Simulation summary

4H-silicon carbide, S dopant on a C site neighboring an interstitial F atom (S_C–Fᵢ), 4H polytype, charge 0, spin 1/2, on the hexagonal site of C, about Cs symmetry, nucleus: Si with 3 C at 1.84 to 1.85 Å and 1 S at 2.16 Å, with the most spin; HSE06 (remark: probably depends on the cell's size; the isotropic part lacks core polarization); smallest-magnitude principal value of the ²⁹Si hyperfine tensor -20.7 MHz; ²⁹Si A-tensor principal component of second-largest magnitude -20.9 MHz; silicon-29 hyperfine interaction along the principal axis of strongest coupling -83.4 MHz
quartz (silica) in P3₂21, S dopant on an O site neighboring an O-site vacancy (S_O–V_O), charge -1, spin 1/2, about C1 symmetry, nucleus: Si with 3 O at 1.66 to 1.68 Å and 1 Si at 2.37 Å, 2.37 Å from the atom with the most spin; HSE06 (remark: a lower, rearranged state exists; the isotropic part lacks core polarization); smallest-magnitude principal value of the ²⁹Si hyperfine tensor -468 MHz; ²⁹Si A-tensor principal component of second-largest magnitude -479 MHz; silicon-29 hyperfine interaction along the principal axis of strongest coupling -553 MHz
diamond cubic silicon, substitutional Au impurity neighboring an interstitial Cr atom (Au_Si–Crᵢ), charge -1, spin 2, about Cs symmetry, nucleus: Si with 4 Si at 2.31 to 2.36 Å, 4.8 Å from the atom with the most spin, mean of 2 alike; HSE06 (remark: sensitive to the k-mesh; the isotropic part lacks core polarization); smallest-magnitude principal value of the ²⁹Si hyperfine tensor -7.12 MHz; ²⁹Si A-tensor principal component of second-largest magnitude -7.21 MHz; silicon-29 hyperfine interaction along the principal axis of strongest coupling -7.40 MHz
beta-silicon nitride in P6₃/m, Pd dopant on a Si site (Pd_Si), charge -1, spin 3/2, about Cs symmetry, nucleus: Si with 4 N at 1.68 to 1.74 Å, 3.09 Å from the atom with the most spin; HSE06 (remark: the ground state is unsure; the isotropic part lacks core polarization); smallest-magnitude principal value of the ²⁹Si hyperfine tensor 1.32 MHz; ²⁹Si A-tensor principal component of second-largest magnitude 2.54 MHz; silicon-29 hyperfine interaction along the principal axis of strongest coupling 2.70 MHz